Calculated properties

At the MACE-MPA-0 (machine-learned potential) level, FeNiPd (No. 44) shows an E_form of -0.04 eV per atom.
According to PBEsol, the (110) surface of zinc-blende InAs (F-43m) (8.6 Å film) has an EA of 4.08 eV. Measurements on the (110) surface of InAs (F-43m) find an electron affinity of 4.9 eV (single crystal, (110) face, photoelectric threshold minus gap).
According to PBE+D3(BJ), an atomically thin sheet of ZrTe₂ (zirconium ditelluride) (No. 164) (5 monolayers) has an E_vac − EF of 4.86 eV.
At the PBE level, Al₃HfNi₃Zr₂ (No. 38) (remark: doubtful: it includes the strain energy of another functional's geometry) shows an E_form of -0.65 eV per atom.
At the vdW-DF2 level, an atomically thin sheet of SSeTi (No. 186) (3 monolayers) (remark: doubtful: the k-mesh, or the interpolation on it, may be too coarse) shows a near-Fermi-level density of states (DOS, window half-width ≈ 0.2 eV) of 0.232 states/eV per atom.
At the LDA level, the (0001) surface of alpha-Al2O3 (R-3c) (10.8 Å film) shows a computed band gap of 4.93 eV. Experimentally, bulk Al2O3 (α, R-3c) has a band gap of 8.8 eV (direct).
At the PBEsol level, Cd substituting for Co in CoCO3 (R-3c) (1 in 8) (remark: not the ground state) shows a total magnetic moment per cell of 21 μB and a largest local magnetic moment (spin contribution) of 2.544 μB.
According to AM05, BiLi₂NbO₆ (No. 146) has a computed widest DOS gap near the Fermi level EF of 2.130 eV and a computed HOMO-LUMO energy gap ΔEHL of 1.565 eV.
According to r2SCAN, the MoN₂Ti(101̄0) surface (No. 164) (7.4-Å-thick slab) has an E_vac − EF of 4.24 eV.
At the HSE06@PBE level, an atomically thin sheet of 2H-tungsten telluride (4 monolayers) (remark: doubtful: the step to a band edge, which was taken from another method's bands, may not hold here) shows a computed band gap of 1.32 eV. In the lab, WTe2 (1T') shows a band gap of 0.06 eV (monolayer, film, epitaxial, approximate, spin-orbit gap, STS and ARPES).
According to SevenNet-0 (machine-learned potential), Al₃CdGaMgO₈ (No. 160) has an incompressibility of 171 GPa.
According to SevenNet-0 (machine-learned potential), the (001) surface of NaSb (P21/c) (16.4 Å film) has an E_surf of 0.14 J/m².
At the PBEsol level, the (10-10) surface of delafossite CuScO2 (R-3m) (3.7 Å film) shows an E_vac − EF of 4.52 eV.
According to PBE+D3(BJ), phosphorus replacing tellurium (P(Te)) (site 4 of 4) in ordered W₀.₅Mo₀.₅Te₂ (No. 11) (6.25% P doping) has an a of 6.288 Å, a unit-cell edge length b of 3.468 Å, a length of lattice vector c of 13.35 Å, a doped-site bond distance d_avg, averaged over the 3 nearest neighbours of 2.435 Å and a relative change in volume per atom of -1.017 %.
According to PBEsol, AuCSr₂ (No. 63) has an E_form of 0.23 eV per atom.
At the PBEsol level, Zr4Ti2NbMoSi8 (Cm) (remark: doubtful: it includes the strain energy of another functional's geometry) shows a ΔE_mix vs. Pm Zr₂TiMoSi₄ and Pm Zr₂TiNbSi₄ of 0.623 meV atom⁻¹.
At the PBEsol level, neutral antisite germanium on the silicon sublattice (Ge(Si)) (site 1 of 2) in ordered Ge₀.₅Si₂.₅N₄ (No. 82) (supercell of 28 atoms) shows a computed widest DOS gap near the Fermi level EF of 3.562 eV and a computed HOMO-LUMO energy gap ΔEHL of 3.562 eV.
At the PBEsol level, the 3C-silicon carbide(110) surface (No. 216) (10.8 Å thick hydrogen-passivated film) shows a computed band gap of 1.69 eV. When bulk SiC (cubic, F-43m) is measured, the band gap is 2.39 eV (300 K).
According to PBE, the (0001) surface of WMo3 (R-3m) (3.6 Å film) has a near-Fermi-level density of states (DOS, window half-width ≈ 0.2 eV) of 1.455 states/eV per atom.
According to PBEsol, zinc-blende cadmium selenide has an E_form of -0.57 eV per atom. When CdSe (α, P63mc) is measured, the formation enthalpy is -142.6 kJ/mol (298.15 K, Knudsen/torsion effusion).
At the SevenNet-0 (machine-learned potential) level, CdMg5Se6 (P3m1) shows an E_form of -1.15 eV per atom.
At the HSE06@PBE level, Sn2S3Se (C2/m) shows a computed minimum direct band gap of 1.810 eV.
According to PET-OMat-S+D3(BJ) (machine-learned potential), a sheet of PbZnTe2 (P63mc) (1 layer) has an E_form of -0.09 eV per atom.
According to PW91, the (10-10) surface of hcp Ru (P63/mmc) (14.0 Å film) has a near-Fermi-level density of states (DOS, window half-width ≈ 0.2 eV) of 1.178 states/eV per atom.